Q: What does DFT-HSE06 give for GaAl2N3 (I-4m2, #119)?
A: The heat of formation is -1.2 eV/atom.

Q: What does DFT-r2SCAN give for Cs2KAg (P21/m)?
A: The heat of formation is 0.0 eV/atom.

Task: estimate the DFT-r2SCAN result for HfTa4WN6 (P3, #143).
Answer: heat of formation -1.2 eV/atom

Q: What does vdW-DF3-opt2 give for Y2InTe4 (R-3m, #166)?
A: The heat of formation is -1.0 eV/atom.

Q: What does DFT-r2SCAN give for Cs4Rb2Ti2O7 (P2_1/c, #14)?
A: The heat of formation is -2.4 eV/atom.

Task: estimate the r2SCAN+rVV10 result for Bi2OI4 (P-1, #2).
Answer: heat of formation -0.7 eV/atom

Q: What does DFT-r2SCAN give for Ca3Zr4TaN8 (R-3m)?
A: The heat of formation is -1.7 eV/atom.

Task: estimate the DFT-r2SCAN result for InNb6S8 (P-3, #147).
Answer: heat of formation -1.2 eV/atom